crystal, space group, case, theory, remark, substitution energy [eV]
D022 TiAl3, "I4/mmm, no. 139", "Hg substitutional on Al (Hg_Al) (site 1 of 2), 1 in 27", DFT (PBEsol), -, 1.08
GeSi2, "P-3m1, no. 164", "Sb substitutional on Ge (Sb_Ge) (next to 4 Ge), 1 in 16", HSE06 hybrid DFT, doubtful: it includes the strain energy of another functional's geometry, 1.18
CsGeBiBr6, "P312, no. 149", "S substitutional on Br (S_Br), 1 in 18", DFT (PBEsol), -, 1.65
Cr4BiSe8, "R-3m, no. 166", "Fe substitutional on Cr (Fe_Cr) (site 1 of 2), 1 in 8", r2SCAN meta-GGA, -, 1.23
TeI4, "P-1, no. 2", "Se substitutional on I (Se_I) (1-fold site), 1 in 24", rVV10, -, 1.63
Ba2Sn3S8, C2/m, "Br substituting for S (site 2 of 3), 1 in 16", PBEsol+D3, doubtful: it includes the strain energy of another functional's geometry, -0.55
Ti2GaN MAX phase, -, "Zr substitutional on Ti (Zr_Ti), 1 in 16", PET-OMat-S (machine-learned potential), -, 0.37
InAl3As2Sb2, P3m1, "Sn substituting for As (next to 4 Al), 1 in 8", GAM, -, 1.29